DFT results

Within r²SCAN, CoNiPtTi (space group No. 47) is found to have a PDOS(EF) of titanium 3d orbitals per eV per atom of Ti of 0.14, a PDOS(EF) of cobalt 3d orbitals per eV per atom of Co of 0.54, a PDOS(EF) of nickel 3d orbitals per eV per atom of Ni of 0.26 and a PDOS(EF) of platinum 5d orbitals per eV per atom of Pt of 0.13.

AuGe2LaPd (space group No. 129) was studied in r²SCAN, where its PDOS(EF) of lanthanum 5d orbitals per eV per atom of La equals 0.47, its PDOS(EF) of lanthanum 4f orbitals per eV per atom of La equals 0.098, its PDOS(EF) of palladium 4d orbitals per eV per atom of Pd equals 0.21, its PDOS(EF) of gold 5d orbitals per eV per atom of Au equals 0.10, its PDOS(EF) of germanium 4s orbitals per eV per atom of Ge equals 0.058 and its PDOS(EF) of germanium 4p orbitals per eV per atom of Ge equals 0.34.

Au5Mg2 (space group No. 15) was studied in r²SCAN, where its PDOS(EF) of gold 5d orbitals per eV per atom of Au equals 0.058.

CaSc4 (space group I4/mmm) was studied in r²SCAN, where its PDOS(EF) of scandium 3d orbitals per eV per atom of Sc equals 0.44 and its PDOS(EF) of calcium 3d orbitals per eV per atom of Ca equals 0.24.